[GGA-PBEsol] non-crystalline Ti₃₆Si₅₄C₁₀, quenched from the melt (remark: some light atoms bonded to each other; a learned potential made the glass): typical distance from C to the nearest C = 2.94 Å, typical distance from C to the nearest Ti = 2.08 Å, typical distance from C to the nearest Si = 1.91 Å, typical distance from Ti to the nearest Ti = 2.91 Å, typical distance from Ti to the nearest Si = 2.53 Å, typical distance from Si to the nearest Si = 2.43 Å